Q: What does PBE+D3(BJ) give for ordered In0.625Ga0.375Se0.75S0.25 [P3m1, trigonal]?
A: The E_f is -0.52 eV/atom.

Task: estimate the r2SCAN meta-GGA result for Zn2HfGeO6 [R3, rhombohedral] (remark: doubtful: it includes the strain energy of another functional's geometry).
Answer: E_f -2.28 eV/atom

Task: estimate the SevenNet-l3i5 (machine-learned potential) result for Ta6AuAg [Pm-3, cubic].
Answer: E_f 0.12 eV/atom

Q: What does DFT (PBEsol) give for Ti2Fe4PbC [R-3m, rhombohedral]?
A: The E_f is 0.25 eV/atom.